We ran HSE06 hybrid DFT on Au$_{3}$BiLa$_{3}$Sb$_{3}$ in R3c, no. 161 (species: O2) and found that its energy liberated on incorporation of O$_{2}$ is 7.77 eV per molecule and its first-step O$_{2}$ uptake by mass is 0.7 %.
When In$_{2}$IrPd in Fm$\bar{3}$m, no. 225 (species: O2) is calculated with r²SCAN+rVV10, the energy liberated on incorporation of O$_{2}$ is 5.84 eV per molecule and the first-step O$_{2}$ uptake by mass is 2.3 %.